Simulation summary

formula & symmetry & theory & σ_abs/V for a small spherical nanoparticle in water at λ = 400–700 nm [μm²/μm³] & σ_abs/V for a small spherical nanoparticle in water at λ = 700–1350 nm [μm²/μm³] \\
\hline
Ca₃Mg₄Pd₄ & Immm, no. 71 & DFT-r2SCAN & 31 & 3.9 \\